Calculated properties

[r²SCAN] Mg4In5Al [#83]: plasma frequency = 7.80 eV, rms Fermi velocity = 11.8 ×10⁵ m/s, resistivity times mean free path = 10.1 ×10⁻¹⁶ Ω m²
[r²SCAN] Fe3Co4Ir [#123]: plasma frequency = 5.87 eV, rms Fermi velocity = 4.76 ×10⁵ m/s, resistivity times mean free path = 8.87 ×10⁻¹⁶ Ω m², lowest plasma frequency = 5.80 eV, highest plasma frequency = 6.01 eV, resistivity times mean free path along best axis = 8.59 ×10⁻¹⁶ Ω m²
[r²SCAN] Sc6As2P3Se [#12]: plasma frequency = 3.36 eV, rms Fermi velocity = 6.90 ×10⁵ m/s, resistivity times mean free path = 31.0 ×10⁻¹⁶ Ω m², lowest plasma frequency = 2.97 eV, highest plasma frequency = 3.63 eV, resistivity times mean free path along best axis = 27.1 ×10⁻¹⁶ Ω m²
[r²SCAN] NiRuAl2 [#123]: plasma frequency = 5.00 eV, rms Fermi velocity = 6.03 ×10⁵ m/s, resistivity times mean free path = 12.8 ×10⁻¹⁶ Ω m², lowest plasma frequency = 4.55 eV, highest plasma frequency = 5.21 eV, resistivity times mean free path along best axis = 11.1 ×10⁻¹⁶ Ω m²
[r²SCAN] Na2B29 [Imm2]: plasma frequency = 1.95 eV, rms Fermi velocity = 3.43 ×10⁵ m/s, resistivity times mean free path = 46.6 ×10⁻¹⁶ Ω m², lowest plasma frequency = 1.51 eV, highest plasma frequency = 2.46 eV, resistivity times mean free path along best axis = 32.4 ×10⁻¹⁶ Ω m²
[r²SCAN] Sc3Ir3Ge2B [#189]: plasma frequency = 4.98 eV, rms Fermi velocity = 6.91 ×10⁵ m/s, resistivity times mean free path = 14.6 ×10⁻¹⁶ Ω m², lowest plasma frequency = 1.73 eV, highest plasma frequency = 8.27 eV, resistivity times mean free path along best axis = 5.55 ×10⁻¹⁶ Ω m²
[r²SCAN] La2MnCo2 [Immm]: plasma frequency = 2.36 eV, rms Fermi velocity = 2.41 ×10⁵ m/s, resistivity times mean free path = 23.2 ×10⁻¹⁶ Ω m², lowest plasma frequency = 1.93 eV, highest plasma frequency = 2.74 eV, resistivity times mean free path along best axis = 17.6 ×10⁻¹⁶ Ω m²
[r²SCAN] La9InSn2 [#123]: plasma frequency = 3.26 eV, rms Fermi velocity = 3.41 ×10⁵ m/s, resistivity times mean free path = 17.0 ×10⁻¹⁶ Ω m², lowest plasma frequency = 3.11 eV, highest plasma frequency = 3.34 eV, resistivity times mean free path along best axis = 16.2 ×10⁻¹⁶ Ω m²
[r²SCAN] HfPdPtGa [F-43m]: plasma frequency = 5.05 eV, rms Fermi velocity = 5.79 ×10⁵ m/s, resistivity times mean free path = 11.7 ×10⁻¹⁶ Ω m²
[r²SCAN] HoRhSi [#62]: plasma frequency = 3.04 eV, rms Fermi velocity = 3.93 ×10⁵ m/s, resistivity times mean free path = 21.8 ×10⁻¹⁶ Ω m², lowest plasma frequency = 2.60 eV, highest plasma frequency = 3.61 eV, resistivity times mean free path along best axis = 15.3 ×10⁻¹⁶ Ω m²
[r²SCAN] Sc3TiIr4 [P4/mmm]: plasma frequency = 4.39 eV, rms Fermi velocity = 5.52 ×10⁵ m/s, resistivity times mean free path = 15.1 ×10⁻¹⁶ Ω m², lowest plasma frequency = 2.88 eV, highest plasma frequency = 6.41 eV, resistivity times mean free path along best axis = 7.31 ×10⁻¹⁶ Ω m²
[r²SCAN] Zr3NiPt2Zn3 [P-62m]: plasma frequency = 3.66 eV, rms Fermi velocity = 3.80 ×10⁵ m/s, resistivity times mean free path = 15.1 ×10⁻¹⁶ Ω m², lowest plasma frequency = 2.90 eV, highest plasma frequency = 4.84 eV, resistivity times mean free path along best axis = 9.84 ×10⁻¹⁶ Ω m²